DFT results

crystal	symmetry	case	functional	remark	result
K$_{2}$CdTe$_{2}$	Ibam, no. 72	-	r2SCAN	-	harmonic average of the effective mass of holes over crystal directions 0.769 mₑ
RbBa$_{2}$TaO$_{5}$	Immm, no. 71	+0.8% biaxial strain in the (010) plane	PBEsol	doubtful: two programs disagree under PBEsol	static dielectric constant ε$_{0}$ 49
GaTaSe$_{4}$	P2/c, no. 13	on the lattice of InTaSe4	PBEsol	doubtful: differences from other cells or methods may come from unequal k-meshes, smearings or other settings; without LO-TO splitting	highest Γ-point phonon frequency 241 cm^-1
Ru$_{3}$Ni	P$\bar{6}$m2, no. 187	-	PET-OMat-S (machine-learned potential)	-	formation energy from the elements 0.1 eV atom⁻¹
Sr$_{3}$SSe$_{2}$	Immm, no. 71	-	r2SCAN	-	static dielectric constant ε$_{0}$ 11
TiRuRhAl	P4mm, no. 99	-	PET-OMAD-S (machine-learned potential)	-	compression modulus 202 GPa
Nb$_{4}$N$_{5}$	I4/m, no. 87	+0.8% biaxial strain in the (001) plane	LAK	-	D(E) averaged from about 0.2 eV below to about 0.2 eV above E$_{F}$ 0.218 states/eV per atom
Rh2GaB2	I4/mmm	-	HSE06	-	theoretical VBM–CBM gap 0.0 eV
InRhF$_{6}$	R$\bar{3}$, no. 148	-	r2SCAN	-	formation energy from the elements -2.3 eV atom⁻¹
Rb$_{3}$Na$_{3}$As$_{2}$	R$\bar{3}$m, no. 166	-	HSE06	-	maximum zone-centre phonon frequency ω$_{max}$ of the modelled cell 275.3 cm^-1
Au$_{2}$HgSnTeSe$_{3}$	Cm, no. 8	-	AM05	doubtful: it includes the strain energy of another functional's geometry	formation energy from the elements -0.1 eV atom⁻¹
AlCoB	P4/nmm, no. 129	-	MS-PBEl	doubtful: it includes the strain energy of another functional's geometry	formation energy from the elements -0.3 eV atom⁻¹
PbSnSSe	P2/m, no. 10	-1.5% uniaxial strain along [100]	HSE06	-	theoretical VBM–CBM gap 0.0 eV
InAl$_{6}$P$_{6}$As	R3m, no. 160	-	PBEsol	without LO-TO splitting	highest Γ-point phonon frequency 471 cm^-1
NbAl	Fd-3m	on the lattice of WAl	HSE12	without LO-TO splitting	highest Γ-point phonon frequency 369 cm^-1
CoAgSn$_{4}$	P4/mmm, no. 123	-	PBEsol	-	lowest zone-center optical phonon frequency (negative if imaginary) 56.26 cm^-1